Computed values

Formula & Symmetry & System & Functional & Result \\
\hline
tetragonal TiNbMoAl$_{5}$ & P4/mmm, tetragonal & - & r2SCAN meta-GGA & DOS within ~0.4 eV of E$_{F}$ 0.556 states/eV per atom \\
tetragonal PtCu$_{2}$ & I4$_{1}$/amd, tetragonal & (001) facet, 5.6 Å film & MEAM (force field) & surface formation energy 2.0 J m-2 \\